Relaxed structures from a DFT study of interstitial O at the coincidence interface of Al3Sc(111) with N-terminated wurtzite AlN(000-1)

They can include metastable forms and reference structures, such as a clean host or a free molecule. Learned potentials proposed many of the starting structures, and made any amorphous part.

A periodic cell (Al133N52OSc27), relaxed in r2SCAN with the first 42 atoms held:
213
Lattice="11.5584 0 0 -5.7792 10.0099 0 0.4357 -1.8215 26.6868" pbc="T T T"
Al 9.463 2.091 21.524
N 1.896 -0.734 21.646
N 5.02 0.044 21.645
N 8.093 0.797 21.587
N -0.288 1.554 21.588
N 5.932 3.157 21.632
N -2.54 3.924 21.591
N 0.586 4.606 21.641
N 3.678 5.422 21.628
N -1.651 6.96 21.646
N 4.521 8.515 21.634
N 2.839 2.342 21.706
N 6.767 6.238 21.708
N 1.432 7.695 21.701
Al 0.093 -0.245 22.242
Al 3.24 0.523 22.241
Al 6.345 1.363 22.238
Al 4.173 3.673 22.249
Al -1.172 5.153 22.244
Al 1.919 5.875 22.246
Al 4.947 6.727 22.242
Al -3.413 7.491 22.241
Al -0.34 8.261 22.237
Al 8.54 -0.987 22.253
Al 1.031 2.829 22.266
Al 7.252 4.425 22.26
Al 2.216 -0.417 24.783
Al 5.123 -0.433 24.786
Al 5.075 4.538 24.823
Al 2.209 4.629 24.821
Al -2.12 7.066 24.789
Al 3.72 7.064 24.816
Al 8.05 -0.421 24.884
Al 10.939 -0.405 24.853
Al 6.552 2.018 24.858
Al 0.74 2.106 24.886
Sc 3.612 2.074 24.883
Al 7.989 4.525 24.888
Al -0.712 4.599 24.859
Sc 6.587 7.032 24.88
Sc 0.801 7.121 24.885
Sc 9.444 2.069 24.973
Al 3.242 2.211 0.535
Al 1.779 4.744 0.538
Al 4.68 4.706 0.52
Al 0.335 7.231 0.519
Al 6.113 7.203 0.537
Al -3.981 9.735 0.534
Al -1.109 9.727 0.534
Al 1.82 9.725 0.535
Al 4.697 9.732 0.518
Sc 0.374 2.243 0.577
Sc 6.136 2.185 0.576
Al 9.038 2.21 0.572
Al -1.101 4.742 0.574
Al 7.553 4.706 0.573
Sc -2.575 7.233 0.575
Sc 3.239 7.224 0.576
Al 0.359 0.55 2.92
Sc 3.245 0.547 2.912
Al 6.138 0.541 2.916
Sc 9.031 0.538 2.91
Al 4.689 3.039 2.922
Al 7.579 3.04 2.938
Al -1.087 3.051 2.94
Al 1.802 3.054 2.916
Al -2.545 5.548 2.934
Sc 6.119 5.544 2.912
Sc 0.357 5.56 2.912
Al 3.24 5.552 2.921
Al 4.686 8.047 2.919
Al -3.989 8.052 2.911
Al -1.095 8.057 2.913
Al 1.805 8.055 2.92
Al 1.798 1.38 5.28
Al 4.701 1.377 5.288
Al 7.59 1.362 5.293
Al 10.469 1.365 5.295
Al 0.365 3.888 5.292
Sc 3.246 3.88 5.274
Al 6.132 3.877 5.298
Sc 9.027 3.875 5.324
Al -1.075 6.377 5.279
Al 1.812 6.384 5.29
Al 4.688 6.381 5.295
Al 7.559 6.369 5.277
Al -2.532 8.877 5.268
Sc 0.361 8.885 5.269
Al 3.25 8.88 5.294
Sc 6.137 8.876 5.27
Al 1.837 -0.258 7.64
Al 10.489 -0.27 7.649
Sc -2.586 7.164 7.587
Al 0.349 7.173 7.619
Al 4.64 -0.309 7.678
Al 7.571 -0.322 7.658
Al 3.281 2.159 7.659
Sc 6.188 2.17 7.666
Al 9.036 2.204 7.7
Sc 0.363 2.254 7.657
Al -1.081 4.701 7.688
Al 1.85 4.686 7.681
Al 4.725 4.696 7.653
Al 7.582 4.697 7.701
Sc 3.255 7.212 7.7
Al 6.137 7.255 7.675
Al -1.182 7.962 9.767
Al 0.516 0.651 9.911
Al 4.747 2.948 9.904
Al 5.998 0.312 10.013
Al 2.055 2.956 10.019
Al 3.349 5.503 10.042
Al 4.715 8.139 10.037
Al -3.978 8.307 10.021
Sc 8.974 0.537 10.057
Al -1.089 3.037 10.141
Sc 0.43 5.426 10.085
Al -2.51 5.529 10.065
Sc 6.209 5.659 10.086
Al 1.733 8.002 10.061
Al 7.571 3.025 10.159
O 5.328 0.274 11.845
Sc 3.202 0.572 11.966
Sc 0.083 -0.571 12.308
Al 0.794 2.722 12.336
Sc 3.855 3.842 12.31
Al -3.204 7.314 12.347
Sc -0.149 8.247 12.269
Al 6.307 1.714 12.408
Al 9.312 2.217 12.427
Al 7.415 4.465 12.441
Al -1.286 5.048 12.436
Al 1.964 6.167 12.419
Al 4.774 6.634 12.425
Al 2.972 8.871 12.429
N 3.23 0.553 14.17
N 6.351 1.362 14.308
N 0.968 2.862 14.284
N -3.445 7.463 14.288
N 8.554 -0.973 14.38
N 0.117 -0.233 14.378
N 9.436 2.082 14.353
N 4.086 3.651 14.374
N 7.227 4.428 14.369
N -1.203 5.164 14.369
N 1.884 5.952 14.366
N 5.001 6.711 14.375
N -0.32 8.267 14.358
Al 1.927 -0.731 14.811
Al 4.994 0.065 14.812
Al 2.764 2.323 14.803
Al -1.652 6.974 14.844
Al 8.108 0.814 14.877
Al -0.346 1.561 14.86
Al 5.875 3.157 14.859
Al -2.552 3.887 14.873
Al 0.569 4.659 14.855
Al 3.657 5.447 14.898
Al 6.774 6.217 14.862
Al 1.448 7.749 14.883
Al 4.55 8.501 14.89
N 1.92 -0.733 16.729
N 4.996 0.059 16.728
N 2.775 2.329 16.719
N 8.115 0.82 16.804
N -0.338 1.584 16.79
N 5.892 3.134 16.762
N -2.549 3.882 16.803
N 0.573 4.65 16.761
N 3.667 5.435 16.794
N 6.785 6.218 16.764
N -1.664 6.973 16.753
N 1.443 7.737 16.778
N 4.554 8.504 16.785
Al 8.554 -1.002 17.3
Al 0.132 -0.236 17.262
Al 3.227 0.555 17.293
Al 6.317 1.339 17.283
Al 9.451 2.094 17.339
Al 1.025 2.861 17.287
Al 4.104 3.625 17.279
Al 7.216 4.425 17.289
Al -1.2 5.183 17.28
Al 1.889 5.944 17.311
Al 5.009 6.712 17.312
Al -3.434 7.484 17.298
Al -0.334 8.265 17.279
N 8.541 -1.018 19.198
N 0.134 -0.248 19.171
N 3.228 0.553 19.2
N 6.311 1.333 19.181
N 1.053 2.855 19.188
N 4.12 3.627 19.191
N 7.215 4.441 19.192
N -1.19 5.194 19.182
N 1.89 5.934 19.21
N 5.005 6.715 19.212
N -3.434 7.481 19.206
N -0.327 8.262 19.195
N 9.458 2.092 19.334
Al 1.906 -0.74 19.744
Al 4.999 0.04 19.744
Al 8.039 0.741 19.683
Al -0.218 1.54 19.681
Al 5.899 3.14 19.738
Al -2.568 3.996 19.684
Al 0.578 4.641 19.747
Al 3.673 5.423 19.734
Al -1.651 6.98 19.741
Al 4.549 8.505 19.738
Al 2.822 2.348 19.774
Al 6.771 6.229 19.774
Al 1.433 7.71 19.767

A periodic cell (Al133N52OSc27), relaxed in r2SCAN with the first 42 atoms held:
213
Lattice="11.5584 0 0 -5.7792 10.0099 0 0.4357 -1.8215 26.6868" pbc="T T T"
Al 9.463 2.091 21.524
N 1.896 -0.734 21.646
N 5.02 0.044 21.645
N 8.093 0.797 21.587
N -0.288 1.554 21.588
N 5.932 3.157 21.632
N -2.54 3.924 21.591
N 0.586 4.606 21.641
N 3.678 5.422 21.628
N -1.651 6.96 21.646
N 4.521 8.515 21.634
N 2.839 2.342 21.706
N 6.767 6.238 21.708
N 1.432 7.695 21.701
Al 0.093 -0.245 22.242
Al 3.24 0.523 22.241
Al 6.345 1.363 22.238
Al 4.173 3.673 22.249
Al -1.172 5.153 22.244
Al 1.919 5.875 22.246
Al 4.947 6.727 22.242
Al -3.413 7.491 22.241
Al -0.34 8.261 22.237
Al 8.54 -0.987 22.253
Al 1.031 2.829 22.266
Al 7.252 4.425 22.26
Al 2.216 -0.417 24.783
Al 5.123 -0.433 24.786
Al 5.075 4.538 24.823
Al 2.209 4.629 24.821
Al -2.12 7.066 24.789
Al 3.72 7.064 24.816
Al 8.05 -0.421 24.884
Al 10.939 -0.405 24.853
Al 6.552 2.018 24.858
Al 0.74 2.106 24.886
Sc 3.612 2.074 24.883
Al 7.989 4.525 24.888
Al -0.712 4.599 24.859
Sc 6.587 7.032 24.88
Sc 0.801 7.121 24.885
Sc 9.444 2.069 24.973
Al 3.237 2.212 0.539
Al 1.774 4.745 0.543
Al 4.676 4.708 0.524
Al 0.33 7.233 0.523
Al 6.108 7.205 0.54
Al -3.988 9.736 0.538
Al -1.114 9.728 0.537
Al 1.814 9.726 0.539
Al 4.692 9.734 0.521
Sc 0.369 2.245 0.58
Sc 6.13 2.187 0.581
Al 9.032 2.212 0.576
Al -1.107 4.743 0.579
Al 7.548 4.706 0.576
Sc -2.581 7.234 0.581
Sc 3.233 7.225 0.579
Sc 3.233 0.549 2.918
Al 6.127 0.544 2.924
Sc 9.022 0.54 2.92
Al 0.349 0.554 2.925
Al 4.678 3.044 2.933
Al 7.569 3.043 2.948
Al -1.098 3.055 2.944
Al 1.794 3.057 2.926
Sc 6.111 5.547 2.92
Al -2.553 5.551 2.944
Sc 0.346 5.562 2.922
Al 3.231 5.554 2.932
Al 4.678 8.05 2.923
Al -4 8.054 2.916
Al -1.107 8.058 2.92
Al 1.794 8.056 2.925
Al 1.784 1.382 5.291
Al 4.69 1.377 5.298
Al 7.574 1.368 5.308
Al 10.453 1.369 5.304
Al 0.352 3.892 5.298
Sc 3.235 3.876 5.301
Al 6.12 3.882 5.312
Sc 9.014 3.881 5.337
Al -1.092 6.384 5.294
Al 1.796 6.386 5.301
Al 4.677 6.38 5.307
Al 7.547 6.378 5.294
Al -2.546 8.877 5.276
Sc 0.351 8.884 5.27
Al 3.239 8.88 5.3
Sc 6.124 8.882 5.274
Al 4.62 -0.304 7.625
Al 1.81 -0.246 7.649
Sc 0.333 2.265 7.648
Sc -2.594 7.189 7.63
Al 7.554 -0.316 7.666
Al 10.459 -0.266 7.659
Al 3.263 2.143 7.72
Sc 6.162 2.191 7.699
Al 9.01 2.208 7.713
Al -1.099 4.727 7.7
Al 1.819 4.701 7.69
Al 4.715 4.714 7.664
Al 7.563 4.718 7.716
Al 0.325 7.212 7.654
Sc 3.244 7.211 7.7
Al 6.121 7.262 7.685
Al 5.987 0.258 9.923
Al 0.459 0.656 9.895
Al -1.277 8.082 9.871
Al 4.757 2.937 9.993
Al 1.977 3.004 9.982
Al 1.735 7.983 10.04
Al 4.679 8.152 10.045
Al -4.038 8.316 10.023
Sc 8.894 0.542 10.107
Al -1.105 3.059 10.122
Sc 0.397 5.473 10.082
Al 3.314 5.507 10.062
Al -2.516 5.554 10.077
Sc 6.184 5.649 10.108
Al 7.592 3.085 10.165
O 4.768 2.226 11.805
Sc 3.303 0.582 11.954
Sc 0.073 -0.551 12.307
Al 6.365 1.374 12.306
Al 0.751 2.658 12.32
Sc 3.63 3.838 12.33
Al -3.23 7.311 12.325
Sc -0.037 8.366 12.276
Al 9.334 2.233 12.431
Al 7.537 4.533 12.419
Al -1.258 5.018 12.429
Al 1.916 6.255 12.408
Al 4.759 6.638 12.428
Al 2.978 8.863 12.447
N 3.232 0.554 14.161
N 6.358 1.371 14.247
N 0.984 2.856 14.274
N 7.232 4.418 14.328
N -3.426 7.463 14.267
N 8.565 -0.971 14.4
N 0.127 -0.239 14.38
N 9.444 2.084 14.356
N 4.08 3.655 14.375
N -1.188 5.169 14.361
N 1.904 5.936 14.353
N 5.005 6.703 14.373
N -0.306 8.264 14.351
Al 1.938 -0.733 14.806
Al 5.002 0.065 14.781
Al 2.769 2.316 14.821
Al 5.875 3.155 14.83
Al 0.582 4.654 14.847
Al 6.783 6.211 14.843
Al -1.635 6.976 14.837
Al 8.115 0.818 14.868
Al -0.338 1.558 14.857
Al -2.543 3.889 14.862
Al 3.67 5.442 14.912
Al 1.461 7.74 14.879
Al 4.559 8.496 14.891
N 1.929 -0.737 16.724
N 5.006 0.062 16.708
N 2.781 2.325 16.726
N 5.9 3.13 16.739
N 6.794 6.213 16.748
N -1.657 6.973 16.746
N 8.115 0.822 16.795
N -0.332 1.582 16.787
N -2.545 3.884 16.793
N 0.58 4.646 16.756
N 3.673 5.434 16.802
N 1.449 7.73 16.773
N 4.563 8.501 16.786
Al 8.559 -1.003 17.29
Al 0.139 -0.238 17.261
Al 3.237 0.549 17.29
Al 6.321 1.339 17.281
Al 9.454 2.095 17.332
Al 1.028 2.86 17.289
Al 4.113 3.623 17.275
Al 7.221 4.421 17.282
Al -1.193 5.183 17.275
Al 1.893 5.941 17.313
Al 5.018 6.711 17.312
Al -3.427 7.48 17.293
Al -0.327 8.267 17.27
N 8.544 -1.018 19.192
N 0.139 -0.249 19.169
N 3.233 0.55 19.197
N 6.313 1.333 19.178
N 1.056 2.854 19.188
N 4.126 3.624 19.187
N 7.217 4.439 19.186
N -1.186 5.193 19.178
N 1.893 5.933 19.211
N 5.012 6.714 19.211
N -3.431 7.478 19.202
N -0.324 8.263 19.189
N 9.46 2.092 19.329
Al 1.909 -0.742 19.743
Al 5.002 0.039 19.744
Al 8.042 0.741 19.681
Al -0.216 1.539 19.681
Al 5.902 3.139 19.739
Al -2.565 3.996 19.682
Al 0.58 4.64 19.747
Al 3.677 5.422 19.733
Al -1.648 6.98 19.739
Al 4.552 8.505 19.737
Al 2.826 2.346 19.773
Al 6.775 6.227 19.774
Al 1.436 7.71 19.765

A periodic cell (Al133N52OSc27), relaxed in r2SCAN with the first 42 atoms held:
213
Lattice="11.5584 0 0 -5.7792 10.0099 0 0.4357 -1.8215 26.6868" pbc="T T T"
Al 9.463 2.091 21.524
N 1.896 -0.734 21.646
N 5.02 0.044 21.645
N 8.093 0.797 21.587
N -0.288 1.554 21.588
N 5.932 3.157 21.632
N -2.54 3.924 21.591
N 0.586 4.606 21.641
N 3.678 5.422 21.628
N -1.651 6.96 21.646
N 4.521 8.515 21.634
N 2.839 2.342 21.706
N 6.767 6.238 21.708
N 1.432 7.695 21.701
Al 0.093 -0.245 22.242
Al 3.24 0.523 22.241
Al 6.345 1.363 22.238
Al 4.173 3.673 22.249
Al -1.172 5.153 22.244
Al 1.919 5.875 22.246
Al 4.947 6.727 22.242
Al -3.413 7.491 22.241
Al -0.34 8.261 22.237
Al 8.54 -0.987 22.253
Al 1.031 2.829 22.266
Al 7.252 4.425 22.26
Al 2.216 -0.417 24.783
Al 5.123 -0.433 24.786
Al 5.075 4.538 24.823
Al 2.209 4.629 24.821
Al -2.12 7.066 24.789
Al 3.72 7.064 24.816
Al 8.05 -0.421 24.884
Al 10.939 -0.405 24.853
Al 6.552 2.018 24.858
Al 0.74 2.106 24.886
Sc 3.612 2.074 24.883
Al 7.989 4.525 24.888
Al -0.712 4.599 24.859
Sc 6.587 7.032 24.88
Sc 0.801 7.121 24.885
Sc 9.444 2.069 24.973
Al 3.235 2.216 0.536
Al 1.772 4.75 0.539
Al 4.674 4.712 0.522
Al 0.328 7.237 0.522
Al 6.106 7.208 0.538
Al -3.988 9.74 0.535
Al -1.116 9.732 0.536
Al 1.812 9.73 0.537
Al 4.69 9.737 0.52
Sc 0.366 2.248 0.578
Sc 6.129 2.191 0.576
Al 9.03 2.214 0.574
Al -1.109 4.748 0.576
Al 7.546 4.712 0.575
Sc -2.582 7.238 0.58
Sc 3.231 7.23 0.578
Al 6.124 0.549 2.916
Sc 9.017 0.546 2.915
Al 0.345 0.559 2.921
Sc 3.23 0.556 2.915
Al -1.1 3.062 2.942
Al 1.788 3.065 2.916
Al 4.676 3.051 2.92
Al 7.566 3.051 2.941
Al -2.556 5.561 2.943
Sc 0.343 5.572 2.916
Al 3.226 5.564 2.923
Sc 6.107 5.557 2.916
Al -4.002 8.061 2.917
Al -1.11 8.065 2.921
Al 1.79 8.063 2.923
Al 4.673 8.057 2.923
Al 1.778 1.393 5.279
Al 4.681 1.391 5.28
Al 7.577 1.376 5.292
Al 10.449 1.381 5.297
Al 0.343 3.908 5.294
Sc 3.226 3.895 5.272
Al 6.116 3.898 5.295
Sc 9.009 3.891 5.335
Al -1.097 6.393 5.295
Al 1.786 6.396 5.302
Al 4.67 6.395 5.3
Al 7.547 6.388 5.295
Al -2.55 8.889 5.28
Sc 0.345 8.896 5.272
Al 3.231 8.892 5.3
Sc 6.117 8.891 5.274
Al 4.623 -0.282 7.644
Al 1.81 -0.237 7.647
Al 3.254 2.178 7.644
Sc 6.164 2.194 7.641
Sc 0.34 2.274 7.644
Sc -2.596 7.2 7.645
Al 7.528 -0.308 7.683
Al 10.456 -0.256 7.659
Al 9.01 2.215 7.704
Al -1.1 4.728 7.704
Al 1.825 4.706 7.683
Al 4.695 4.71 7.656
Al 7.557 4.724 7.705
Al 0.317 7.216 7.656
Sc 3.229 7.226 7.701
Al 6.113 7.269 7.685
Al 0.471 0.653 9.887
Al 4.694 2.886 9.879
Al -1.265 8.127 9.887
Al 5.923 0.382 10.011
Al 2.031 2.972 10.015
Al 1.706 8.015 10.05
Al -4.051 8.316 10.01
Sc 8.897 0.555 10.099
Al -1.086 3.033 10.093
Al 7.532 3.044 10.089
Sc 0.39 5.462 10.097
Al 3.307 5.511 10.052
Al -2.543 5.584 10.095
Sc 6.177 5.648 10.097
Al 4.676 8.153 10.056
Sc 3.237 0.551 11.981
Sc 0.085 -0.539 12.315
Al 6.303 1.578 12.348
Al 0.806 2.666 12.347
Sc 3.862 3.821 12.303
Al -3.178 7.391 12.329
Sc -0.022 8.389 12.302
Al 1.94 6.195 12.428
Al 4.768 6.626 12.428
Al 2.979 8.864 12.44
Al 9.424 2.074 12.465
Al 7.25 4.425 12.457
Al -1.185 5.127 12.458
O 9.014 3.876 12.68
N 3.236 0.547 14.167
N 6.368 1.341 14.301
N 0.981 2.854 14.296
N -3.422 7.456 14.272
N 0.135 -0.254 14.388
N 9.468 2.005 14.391
N 4.085 3.637 14.367
N 7.164 4.433 14.38
N -1.147 5.215 14.381
N 1.907 5.94 14.369
N 5.003 6.713 14.369
N -0.3 8.278 14.364
N 2.787 9.017 14.39
Al -2.544 3.881 14.731
Al 1.94 -0.744 14.815
Al 5.003 0.067 14.815
Al 2.769 2.318 14.811
Al 8.121 0.788 14.895
Al -0.324 1.54 14.882
Al 5.869 3.136 14.858
Al 0.592 4.657 14.869
Al 3.672 5.435 14.9
Al 6.776 6.217 14.863
Al -1.627 6.987 14.856
Al 1.463 7.733 14.894
Al 4.56 8.493 14.901
N 1.93 -0.74 16.732
N 5.001 0.054 16.732
N 2.785 2.322 16.725
N -2.542 3.879 16.742
N 8.116 0.807 16.817
N -0.32 1.574 16.806
N 5.894 3.118 16.762
N 0.587 4.641 16.77
N 3.678 5.427 16.796
N 6.793 6.222 16.763
N -1.658 6.977 16.76
N 1.45 7.728 16.785
N 4.562 8.497 16.794
Al 8.561 -1.01 17.308
Al 0.141 -0.244 17.271
Al 3.235 0.549 17.298
Al 6.322 1.332 17.29
Al 9.455 2.102 17.307
Al 1.035 2.855 17.294
Al 4.114 3.617 17.284
Al 7.234 4.415 17.257
Al -1.203 5.17 17.255
Al 1.898 5.935 17.317
Al 5.018 6.705 17.317
Al -3.426 7.48 17.304
Al -0.327 8.262 17.285
N 8.546 -1.023 19.205
N 0.139 -0.254 19.177
N 3.232 0.549 19.204
N 6.314 1.329 19.187
N 1.059 2.852 19.194
N 4.125 3.623 19.194
N 7.222 4.436 19.176
N -1.189 5.187 19.17
N 1.896 5.931 19.215
N 5.01 6.709 19.216
N -3.43 7.477 19.21
N -0.322 8.259 19.2
N 9.461 2.093 19.327
Al 1.909 -0.744 19.746
Al 5.003 0.037 19.745
Al 8.046 0.742 19.677
Al -0.219 1.538 19.676
Al 5.906 3.139 19.733
Al -2.565 3.992 19.678
Al 0.578 4.638 19.742
Al 3.678 5.419 19.735
Al -1.647 6.973 19.737
Al 4.554 8.5 19.74
Al 2.825 2.345 19.775
Al 6.777 6.221 19.769
Al 1.437 7.707 19.768

A periodic cell (Al133N52OSc27), relaxed in r2SCAN with the first 42 atoms held:
213
Lattice="11.5584 0 0 -5.7792 10.0099 0 0.4357 -1.8215 26.6868" pbc="T T T"
Al 9.463 2.091 21.524
N 1.896 -0.734 21.646
N 5.02 0.044 21.645
N 8.093 0.797 21.587
N -0.288 1.554 21.588
N 5.932 3.157 21.632
N -2.54 3.924 21.591
N 0.586 4.606 21.641
N 3.678 5.422 21.628
N -1.651 6.96 21.646
N 4.521 8.515 21.634
N 2.839 2.342 21.706
N 6.767 6.238 21.708
N 1.432 7.695 21.701
Al 0.093 -0.245 22.242
Al 3.24 0.523 22.241
Al 6.345 1.363 22.238
Al 4.173 3.673 22.249
Al -1.172 5.153 22.244
Al 1.919 5.875 22.246
Al 4.947 6.727 22.242
Al -3.413 7.491 22.241
Al -0.34 8.261 22.237
Al 8.54 -0.987 22.253
Al 1.031 2.829 22.266
Al 7.252 4.425 22.26
Al 2.216 -0.417 24.783
Al 5.123 -0.433 24.786
Al 5.075 4.538 24.823
Al 2.209 4.629 24.821
Al -2.12 7.066 24.789
Al 3.72 7.064 24.816
Al 8.05 -0.421 24.884
Al 10.939 -0.405 24.853
Al 6.552 2.018 24.858
Al 0.74 2.106 24.886
Sc 3.612 2.074 24.883
Al 7.989 4.525 24.888
Al -0.712 4.599 24.859
Sc 6.587 7.032 24.88
Sc 0.801 7.121 24.885
Sc 9.444 2.069 24.973
Al 3.247 2.205 0.537
Al 1.784 4.737 0.542
Al 4.684 4.699 0.523
Al 0.34 7.227 0.522
Al 6.118 7.198 0.538
Al -3.975 9.729 0.534
Al -1.104 9.72 0.538
Al 1.824 9.719 0.535
Al 4.702 9.726 0.52
Sc 0.379 2.236 0.58
Sc 6.14 2.18 0.578
Al 9.043 2.204 0.573
Al -1.096 4.736 0.577
Al 7.557 4.701 0.576
Sc -2.57 7.226 0.58
Sc 3.243 7.218 0.576
Al 0.369 0.541 2.921
Sc 3.253 0.534 2.919
Al 6.144 0.529 2.918
Sc 9.039 0.525 2.91
Al -1.075 3.04 2.946
Al 1.809 3.042 2.922
Al 4.697 3.029 2.925
Al 7.587 3.03 2.945
Al -2.534 5.54 2.946
Al 3.249 5.54 2.924
Sc 6.13 5.535 2.915
Sc 0.364 5.55 2.917
Al -3.977 8.04 2.917
Al -1.09 8.043 2.922
Al 1.812 8.042 2.92
Al 4.695 8.036 2.918
Al 1.814 1.363 5.291
Al 4.716 1.361 5.292
Al 7.604 1.35 5.294
Al 10.489 1.355 5.291
Al 0.373 3.874 5.302
Sc 3.258 3.864 5.282
Al 6.147 3.865 5.303
Sc 9.041 3.865 5.34
Al -1.073 6.363 5.302
Al 1.819 6.365 5.298
Al 4.705 6.359 5.297
Al 7.585 6.358 5.3
Al -2.519 8.858 5.292
Sc 0.371 8.861 5.268
Al 3.264 8.861 5.288
Sc 6.152 8.858 5.262
Al 7.558 -0.357 7.645
Al 1.855 -0.277 7.644
Al 10.522 -0.308 7.617
Al 4.669 -0.32 7.657
Al 3.305 2.138 7.664
Sc 0.375 2.235 7.676
Sc 6.21 2.158 7.674
Al 9.055 2.176 7.669
Al -1.082 4.68 7.73
Al 1.86 4.67 7.685
Al 4.726 4.665 7.668
Al 7.593 4.685 7.709
Sc -2.554 7.153 7.671
Al 0.352 7.175 7.654
Sc 3.27 7.191 7.689
Al 6.159 7.225 7.663
Sc 9.039 0.443 9.938
Al 0.53 0.605 9.896
Al -1.182 8.064 9.9
Al 6.023 0.348 10.008
Al 2.076 2.939 10.027
Al 4.784 2.893 9.97
Al 3.318 5.499 10.048
Al 4.74 8.104 10.022
Al -3.981 8.273 10.023
Al 7.66 3.01 10.127
Sc 0.44 5.42 10.065
Sc 6.181 5.629 10.07
Al 1.755 7.979 10.052
Al -1.06 2.977 10.182
Al -2.529 5.476 10.184
Sc 3.229 0.573 11.981
O 7.621 2.686 12.087
Sc 0.129 -0.608 12.307
Al 0.781 2.608 12.321
Sc 3.764 3.841 12.325
Sc -0.003 8.467 12.33
Al 6.114 1.593 12.395
Al 9.351 1.847 12.376
Al 6.971 4.429 12.415
Al -1.021 5.599 12.407
Al 1.913 6.236 12.411
Al 4.748 6.631 12.42
Al -3.088 7.43 12.365
Al 3.014 8.901 12.404
N 3.215 0.562 14.182
N 6.325 1.365 14.312
N 9.426 2.092 14.277
N 0.962 2.864 14.265
N 7.218 4.439 14.303
N -1.218 5.177 14.281
N -3.448 7.486 14.29
N 8.551 -0.959 14.376
N 0.113 -0.235 14.382
N 4.065 3.657 14.387
N 1.879 5.958 14.361
N 4.997 6.71 14.372
N -0.308 8.302 14.397
Al 1.917 -0.72 14.824
Al 4.973 0.084 14.835
Al -0.355 1.564 14.836
Al 2.748 2.327 14.813
Al -2.557 3.899 14.825
Al 0.559 4.657 14.827
Al 6.778 6.231 14.849
Al -1.651 7.004 14.829
Al 8.091 0.824 14.873
Al 5.852 3.159 14.859
Al 3.649 5.453 14.9
Al 1.455 7.757 14.892
Al 4.546 8.503 14.881
N 1.914 -0.727 16.736
N 4.986 0.071 16.745
N 2.764 2.336 16.724
N 0.558 4.655 16.738
N -1.667 6.974 16.74
N 8.111 0.832 16.794
N -0.351 1.591 16.771
N 5.89 3.145 16.755
N -2.553 3.89 16.757
N 3.66 5.441 16.794
N 6.785 6.219 16.751
N 1.444 7.742 16.783
N 4.55 8.507 16.78
Al 8.553 -0.996 17.298
Al 0.123 -0.23 17.257
Al 3.218 0.562 17.304
Al 6.312 1.348 17.286
Al 9.446 2.105 17.332
Al 1.011 2.868 17.279
Al 4.097 3.633 17.277
Al 7.216 4.431 17.284
Al -1.207 5.189 17.273
Al 1.881 5.946 17.306
Al 5.006 6.716 17.308
Al -3.436 7.487 17.294
Al -0.337 8.27 17.273
N 8.539 -1.013 19.195
N 0.129 -0.243 19.166
N 3.223 0.558 19.206
N 6.31 1.338 19.181
N 1.046 2.86 19.181
N 4.119 3.629 19.188
N 7.217 4.443 19.184
N -1.195 5.194 19.174
N 1.885 5.934 19.206
N 5.005 6.717 19.208
N -3.437 7.482 19.201
N -0.331 8.264 19.191
N 9.455 2.099 19.324
Al 1.901 -0.738 19.744
Al 4.996 0.042 19.743
Al 8.037 0.745 19.685
Al -0.22 1.543 19.682
Al 5.897 3.144 19.739
Al -2.57 4 19.69
Al 0.574 4.643 19.748
Al 3.671 5.426 19.733
Al -1.654 6.983 19.741
Al 4.547 8.508 19.738
Al 2.818 2.352 19.775
Al 6.77 6.231 19.775
Al 1.43 7.712 19.765
